Computed values

(11-20)-oriented wurtzite indium monoantimonide surface, 4.7-Å-thick slab; GGA-PBE; average distance from each atom to its closest neighbor: 2.820 Å; slab thickness d between the centres of the outermost atoms: 2.947 Å; shortest interatomic distance: 2.820 Å
Ge<sub>2</sub>SiN<sub>4</sub> (Cc), V<sub>N</sub><sup>×</sup> defect (site 4 of 4), 28-atom supercell, referenced to the pure elements; DFT-LDA (remark: doubtful: it includes the strain energy of another functional's geometry); defect formation energy: 3.4 eV
(110)-oriented cubic aluminium nitride surface (F-43m), 10.9-Å-thick slab; GGA-PBE; electron affinity: 3.0 eV [observed: AlN (wurtzite, P63mc): electron affinity = 1.9 eV (298 K)]
B2 ScRh (Pm-3m), (110) surface, 13.5 Å film; r²SCAN; workfunction: 4.0 eV